DFT results

We ran DFT-PBE on W3MoO12 (R-3) and found that its incompressibility is 172 GPa.